Computed values

| Crystal | Symmetry | Case | Theory | Remark | me* [m_e] |
|---|---|---|---|---|---|
| SnZrPb2O6 | #160 | - | r²SCAN | - | 0.36 |
| rhombohedral cadmium titanate | - | - | rev-vdW-DF2 | - | 2.08 |
| SnSi6C7 | R3m | - | GGA-PBEsol | - | 0.40 |
| SnTiSr2O6 | #123 | on the lattice of Ba2TiSnO6 | GGA-PBE | - | 0.39 |
| CdCaI4 | #12 | - | PBE+D3(BJ) | - | 0.60 |
| potassium zinc fluoride fluoroperovskite | - | - | RPBE | - | 0.45 |
| hafnium germanate | #65 | - | LDA | - | 0.32 |
| Sc2GeHfO6 | #148 | at 3 GPa | r²SCAN | - | 1.26 |
| Ga7P6As | #160 | +4.5% shear strain between [0001] and [1-100] | GGA-PBE | - | 0.18 |
| Ga2Al5As7 | C2 | +3% biaxial strain in the (100) plane, other dimensions held | GGA-PBEsol | - | 0.07 |
| aluminum niobate | #31 | - | GGA-PBEsol | - | 1.27 |
| Sn2GeSiO8 | I-4 | -0.8% biaxial strain in the (110) plane | revTPSS | - | 0.21 |
| sulvanite-type copper tantalum selenide | - | +0.8% uniaxial strain along [111] | GGA-PBEsol | - | 1.07 |
| thortveitite-type yttrium disilicate | - | +2.25% shear strain between [010] and [100] | GGA-PBE | - | 0.52 |
| Lu2MgO4 | #139 | - | r²SCAN+rVV10 | - | 0.50 |
| GeSi4C5 | #119 | +2.4% uniaxial strain along [110], other dimensions held | GFN1-xTB (tight binding) | - | 0.43 |
| MnGe3SSe3 | #160 | - | GGA-PBE | doubtful: the gap is so narrow that the bands may be inverted | 0.14 |
| Ga4P3As | #8 | +1.5% uniaxial strain along [010] | GGA-PBE | - | 0.08 |
| TlYBr4 | #65 | - | WC | - | 0.85 |
| HgZnSe2 | P3m1 | - | r²SCAN+D3(BJ) | - | 0.05 |
| TiHfPb2O6 | #99 | - | PBE+U | - | 0.33 |
| cubic perovskite sodium magnesium fluoride | - | - | PBE+D3(BJ) | - | 0.55 |
| AlGaInAs3 | #8 | - | GGA-PBE | - | 0.04 |
| SnBaTe2 | #166 | - | LDA | - | 0.19 |